Computed values

Calculations on ordered Sc0.5Al0.5N (space group No. 141) with RPBE yield an E − E(P3m1) of -8.85 meV/atom. With non-SCC DFTB (tight binding), we obtain for SiC (space group No. 194) a lowest optical phonon frequency at Γ (imaginary shown as negative) of 443.6 1/cm. Calculations on ZrHfN2 (space group Pmmn) (-1.5% uniaxial strain along [010]) with PET-OMat-S (machine-learned potential) yield a volume of 12 A^3/atom. Calculations on Cd4PTe2Br (space group Pmm2) (+0.8% uniaxial strain along [100]) with GGA-PBE yield a volume of 34 A^3/atom.